First-principles data

r2SCAN predicts that a Si dopant on an Al site (SiAl) in CoAl2 in P4/mmm (on 1 of 16 sublattice sites) has a substitution energy of 0.25 eV.
WC predicts that Pd3Au7 in C2/m has a density of states within about 0.4 eV of the Fermi level of 0.419 states/eV per atom.
PET-OMat-S (machine-learned potential) predicts that a neutral Hf vacancy in Hf2ZnC in R-3m (28-atom cell, from the pure elements) has a formation energy of 4.76 eV.
PBEsol gives a (11-20)-oriented surface of Lu2O2Se in P63/mmc (7.4 Å thin film) an electron affinity of 2.84 eV.
PBEsol predicts that the (11-20) surface of IrRhCoNi in R3m (5.3 Å film) has a surface energy of 2.90 J/m².
optPBE-vdW predicts that a Si dopant on a Ge site (SiGe) (site 2 of 3) in ordered Sn0.4Ge0.6 in C2/m (on 1 of 18 sublattice sites) has a density of states within about 0.4 eV of the Fermi level of 0.118 states/eV per atom.
r2SCAN gives a (010)-oriented surface of Pb5S2SeTe2 in C2/m (6.5 Å thin film) a surface energy of 0.51 J/m².
PBEsol gives a (010)-oriented surface of ordered Cd0.5Zn0.5S in Pna21 (11.9 Å thin film) a surface energy of 0.43 J/m².
rVV10 predicts that a two-dimensional structure of CaMnCl4 in P2/m (number of layers: 2) has a largest spin moment on one atom of 4.497 μB.
r2SCAN predicts that a S dopant on a Se site (SSe) (4-fold site) in Mo6BiSe8 in R-3 (on 1 of 16 sublattice sites) (remark: doubtful: the cells may differ in a second way, such as a distortion that only some of them made, so their differences needn't come from the stated change) has a lattice constant a of 9.648 Å, a lattice constant c of 11.81 Å, a mean distance from the doped site to its 4 nearest neighbours of 2.500 Å and a change in volume per atom of 0.560 %.
r2SCAN predicts that Al substituting for Cd in Cd2Zn2SSe3 in Amm2 (1 in 8) has a lattice constant a of 4.105 Å, a lattice constant b of 8.231 Å, a lattice constant c of 11.72 Å, a mean distance from the doped site to its 4 nearest neighbours of 2.401 Å and a change in volume per atom of -0.125 %.
HSE06 predicts that the (10-10) surface of MgAg3Zn3 in P63/m (13.0 Å film) has a work function of 4.46 eV.
r2SCAN gives a Ga dopant on a B site (GaB) in Ta2CrB2 in P4/mbm (on 1 of 12 sublattice sites) a substitution energy of 2.93 eV.
PBEsol gives the (001) surface of CrAsTe in P213 (12.5 Å film) a largest spin moment on one atom of 2.930 μB.
r²SCAN+D3(BJ) predicts that Sb6SeTe8 in P3m1 has a lattice constant a of 4.249 Å and a lattice constant c of 30.71 Å.
PET-OMat-S (machine-learned potential) gives ordered Sc0.5Al0.5N in P-4m2 a volume of 12.6 Å³ per atom.
PET-MAD-S 1.6 (machine-learned potential) predicts that La2Zn3AlGe4 in P-4m2 has a shear modulus (Hill average) of 22.10 GPa, a Young's modulus (Hill average) of 60.45 GPa, an elastic constant C11 of 85.94 GPa, an elastic constant C12 of 69.46 GPa, an elastic constant C13 of 65.73 GPa and an elastic constant C33 of 115.2 GPa.
PBEsol+DMFT gives MnCr2WO8 in Cmmm (remark: not the ground state) a largest lasting moment of a d shell in the paramagnet of 2.963 μB and a largest instantaneous moment of a d shell of 3.121 μB.
HSE06 predicts that Na2ZrGe2SO6 in P1 (near configuration) (remark: doubtful: the reference from which the result counts may be unsound) has an interaction energy of the pair (negative for attraction) of 0.296 eV.
HSE03 predicts that a (100)-oriented surface of KNa2VO4 in I-42m (14.3 Å thin film) has a computed smallest direct gap of 4.750 eV.
PBEsol predicts that the (001) surface of AlP in P42/mnm (15.6 Å film) has an ionization potential of 5.55 eV.
r2SCAN predicts that La2PdIn2 in C2/m has a formation energy of -0.72 eV per atom.
PBEsol predicts that the neutral Sr vacancy (VSr) in SrZnBiSb in C2/m (32 atoms per supercell, pure elements as reference) (remark: doubtful) has a formation energy of 3.07 eV.
r2SCAN gives a Ta dopant on a Ti site (TaTi) in ZrTiMoCu in F-43m (on 1 of 8 sublattice sites) a substitution energy of 0.29 eV.
vdW-DF-cx gives a (100)-oriented surface of YNi2SiP in I4mm (5.8 Å thin film) a density of states within about 0.2 eV of the Fermi level of 0.603 states/eV per atom.
r²SCAN+rVV10 gives WHfTeS3 in Cm a bulk modulus of 37 GPa.
r2SCAN predicts that ScNi3PtAu in R3m has a bulk modulus of 184 GPa.
HISS gives a (110)-oriented surface of MgY2Te4 in C2/m (12.2 Å thin film) an electron affinity of 3.63 eV.
rev-vdW-DF2 predicts that Ag substituting for Sb (site 3 of 3) in hexagonal Sb2Te in P-3m1 (16.7% Ag) has a density of states within about 0.4 eV of the Fermi level of 0.536 states/eV per atom.
LDA predicts that a (010)-oriented surface of La2Cu2O5 in Pbam (15.6 Å thin film) has a work function of 4.54 eV.
HSE06 gives a (010)-oriented surface of In4AlP2As3 in Cm (4.2 Å thin film) a surface energy of 0.51 J/m².
AM05 predicts that a (001)-oriented surface of monoclinic wolframite-type CuWO4 (10.0 Å thin film) (remark: not the ground state; doubtful: the smearing may have much effect on the result) has a net magnetic moment of 0.00 μB per atom.